- CoPd5 intermetallic (#189), biaxially strained by +0.75% in the (10-10) plane: PBEsol total magnetic moment per atom 0.7 Bohr magnetons per atom
- PdNi2Al intermetallic (#123), external pressure of 5 GPa: LDA (VWN) total magnetic moment per atom 0.1 Bohr magnetons per atom